DFT results

Q: What does HSE06 on r²SCAN geometries give for an O atom (bonded to 1 In, 1 Ga and 2 Zn; 3.66 Å from the defect) at interstitial H (charge -1; as H on metal; nearest metals Zn at 1.8 Å, In at 1.9 Å, Zn at 2.5 Å, Ga at 2.8 Å and In at 3.1 Å) in underdense amorphous InGaZnO4 of density 5.53 g/cm³ (remark: such values missed their lab check; a learned potential made the glass; usually not the lowest form at this charge)?
A: The C_Q(¹⁷O) is 3.76 MHz.

Q: What does transition-state theory on r²SCAN+rVV10 give for the reaction MoOCl4 → MoOCl3* + Cl* at a full inhibitor layer of butanethiol (bound by BuSH → C4H9S* + ½ H2; 5.6 per nm²), less one molecule per cell, on bare TiN(100) (1.78 nm² cell, gas at 10 Pa) (remark: not checked against measurements; from a constrained structure, not a true saddle; other bonds change too; the inhibitors move aside, over an unknown barrier; the reference layer relaxed to a lower form; the top may be a constrained point on the way into the layer; with estimated vibrations)?
A: The base-10 logarithm of the reverse rate coefficient in s⁻¹ at 400 °C is 6.7.

Task: estimate the harmonic transition-state theory on RPBE//rev-vdW-DF2 result for ring C–H scission of adsorbed ethylcyclopentadiene to adsorbed EtCp and H on the (111) face of Ir (EtCpH: 1-ethylcyclopentadiene).
Answer: base-10 logarithm of the forward reaction rate constant in s⁻¹ at 200 °C 6.8, base-10 logarithm of the forward reaction rate constant in s⁻¹ at 300 °C 8.0, base-10 logarithm of the forward reaction rate constant in s⁻¹ at 400 °C 8.8, log10 of the reverse rate constant in s⁻¹ at 300 °C, per site at unit coverages 3.9 and log10 of the reactive sticking coefficient at 300 °C -6.0

Task: estimate the ωB97X-D3(BJ) result for a ligand-transfer intermediate in the gas-phase reaction RhCl(CO)2 + AlH(CH3)2 → RhH(CO)2 + Al(CH3)2Cl (singlet state, after bond formation but before bond cleavage).
Answer: entropy relative to the separated reactants at 298 K and 1 bar -181.7 J/(mol K), d(Rh–Al) of the additional bond between the reactants 2.75 Å, Mayer bond order (MBO) of the additional Rh–Al bond linking the reactants 0.21 and Hirshfeld charge of the first reactant fragment 0.05 e